First-principles data

## gas-phase electron-impact dissociative ionization e + SiH$_{3}$(SH) → SiH$_{2}$(SH)⁺ + H + 2e
ωB97M-V//ωB97X-D3(BJ) results
remark: not checked against measurements
thermochemical threshold energy at 0 K: 11.03 eV